Zr substituting for Mo in moly disilicide in I4/mmm was studied in r2SCAN meta-GGA (remark: not checked against measurements), where its relative formation energy of Zr (most stable site = 0) under extreme Mo-rich conditions, at which a native defect forms at no energy cost equals 2.91 eV, its relative formation energy of Zr (most stable site = 0) under extreme Si-rich conditions, at which a native defect forms at no energy cost equals 0.00 eV and its formation energy relative to the most stable Zr site, at the midpoint of the chemical potential range equals 0.00 eV.